Calculated properties

When Li3Au (Fm-3m) is measured, a = 6.302 Å (Fe3Al type (D0_3)). When Li3Au [Fm-3m, No. 225] is calculated with DFT (PBEsol), the length of lattice vector a is 6.217 Å.

We ran DFT (PBEsol) on an indium substitutional on cadmium (In_Cd) (site 3 of 3) in Cd3HgS3Se [P3m1, No. 156] (8.33% In) and found that its length of lattice vector a is 4.197 Å, its unit-cell edge length c is 13.71 Å, its doped-site bond distance d_avg, averaged over the 4 nearest neighbours is 2.587 Å and its ΔV_atom/V_atom is 1.226 %.

We ran DFT (PBE) on CdHg3Te4 [P-43m] and found that its length of lattice vector a is 6.648 Å.

When a silicon substitutional on antimony (Si_Sb) (site 2 of 5) in InAl4Sb5 [Cm, No. 8] (1 in 15) is calculated with r2SCAN meta-GGA, the length of lattice vector a is 7.617 Å, the unit-cell edge length b is 4.401 Å, the unit-cell edge length c is 18.14 Å, the doped-site bond distance d_avg, averaged over the 4 nearest neighbours is 2.471 Å and the ΔV_atom/V_atom is -1.764 %.

When Cs2PtIBr3 [Amm2, No. 38] is calculated with DFT (PBEsol), the length of lattice vector a is 4.960 Å, the unit-cell edge length b is 11.26 Å and the unit-cell edge length c is 10.59 Å.

When Cu substituting for Zn (site 2 of 3) in MgZnO2 [Cm] (1 in 9) is calculated with DFT (PBEsol), the length of lattice vector a is 11.69 Å, the unit-cell edge length b is 3.265 Å, the unit-cell edge length c is 7.662 Å, the doped-site bond distance d_avg, averaged over the 4 nearest neighbours is 1.987 Å and the ΔV_atom/V_atom is -0.115 %.

In the lab, YCo5 (P6/mmm) shows a = 4.935, c = 3.964 Å (CaCu5 type). We ran DFT (PBEsol) on YCo5 [P6/mmm] and found that its length of lattice vector a is 4.839 Å and its unit-cell edge length c is 3.896 Å.

When a silver substitutional on nickel (Ag_Ni) (site 4 of 6) in Ni8GeSi7 [Cm, No. 8] (12.5% Ag) is calculated with r2SCAN meta-GGA, the length of lattice vector a is 11.40 Å, the unit-cell edge length c is 5.271 Å, the doped-site bond distance d_avg, averaged over the 10 nearest neighbours is 2.603 Å and the ΔV_atom/V_atom is 5.034 %.

Experiment gives TlBiSe2 (R-3m) a = 4.24, c = 22.33 Å (rhombohedral, hexagonal axes). When TlBiSe2 [R-3m, No. 166] is calculated with DFT (PBEsol), the length of lattice vector a is 4.243 Å and the unit-cell edge length c is 22.29 Å.

Experiment gives Ti (P63/mmc) a = 2.95, c = 4.683 Å (293 K) and a density of 4.5 g/cm³ (α, hexagonal). When alpha-Ti is calculated with DFT (PBEsol), the length of lattice vector a is 2.897 Å, the unit-cell edge length c is 4.578 Å, the ρ is 4.779 g cm⁻³, the mean nearest-neighbor separation is 2.835 Å and the shortest interatomic distance is 2.835 Å.

In the lab, ZrTiO4 (orthorhombic, Pbcn) shows a density of 5.06 g/cm³. When ZrTiO4 [Pmn21] is calculated with DFT (PBEsol), the length of lattice vector a is 3.894 Å, the unit-cell edge length b is 6.239 Å, the unit-cell edge length c is 9.273 Å, the ρ is 2.994 g cm⁻³, the mean nearest-neighbor separation is 1.884 Å and the shortest interatomic distance is 1.790 Å.

We ran r2SCAN meta-GGA on an antimony substitutional on sulfur (Sb_S) in Cd3SSe2 [P-3m1, No. 164] (1 in 4) and found that its length of lattice vector a is 4.005 Å, its unit-cell edge length c is 9.848 Å, its doped-site bond distance d_avg, averaged over the 6 nearest neighbours is 2.887 Å and its ΔV_atom/V_atom is 3.089 %.